DFT results

ordered Hf$_{0.5}$Zr$_{0.5}$N [#129] | PBE | density of states within about 0.2 eV of the Fermi level 0.313 states/eV per atom | shear modulus (Hill average) 153.1 GPa | Young's modulus (Hill average) 383.1 GPa | elastic constant C11 452.4 GPa | elastic constant C12 205.7 GPa | elastic constant C13 112.0 GPa
Ca$_{3}$SiSe [#74], -3% biaxial strain in the (001) plane, other dimensions held | PBEsol (remark: without LO-TO splitting) | top optical phonon 318 cm⁻¹
NaSb [#14], -2.4% biaxial strain in the (100) plane | r2SCAN | hole mass (harmonic mean over directions) 0.747 m_e | energy relative to the unstrained cell 5.653 meV/atom | mean in-plane stress, positive in tension -1.330 GPa
La2Pd2ZnSn [Pc] | PET-OMAD-S (machine-learned potential) | energy of formation -0.79 eV per atom
ordered MoS$_{1.5}$Se$_{0.5}$ [#187] | optB88-vdW | volume 19.0 Å³ per atom
ordered W$_{2}$Ga$_{0.5}$Al$_{0.5}$C [#187], -0.5% uniaxial strain along [0001] | CHGNet 0.3.0 (machine-learned potential) | energy relative to the unstrained cell 0.075 meV/atom | uniaxial stress, positive in tension -0.355 GPa
ordered Ba$_{0.5}$Ca$_{0.5}$TiO$_{3}$ [#225], on the lattice of BaSrTi2O6 | MACE-MPA-0+D3(BJ) (machine-learned potential) | bulk modulus 172 GPa
SnHgTiTe$_{4}$ [#160] | LDA (remark: doubtful: it includes the strain energy of another functional's geometry) | energy of formation -0.22 eV per atom